Calculated properties

r2SCAN predicts that GaAl3 (space group R-3m) has a mass density of 3.86 g/cm3, an E_compound − E_competing phases of 47 meV per atom, a cohesive energy of the solid of 3.36 eV atom⁻¹ and an electronic DOS g(E_F) of 0.39 per eV per atom.